compound; symmetry; theory; E_f [eV/atom]
monoclinic Mg₂Cr₃AlO₈; C2/m; PBE+U; -2.82